Computed values

| formula | space group | case | theory | remark | substitutional energy [eV] |
|---|---|---|---|---|---|
| indium gallium aluminum arsenide In₂Ga₂Al₃As₇ | Cm, #8 | Sb on the As site (site 3 of 4), 1-in-14 replacement | HSE06 | doubtful: it includes the strain energy of another functional's geometry | 0.8 |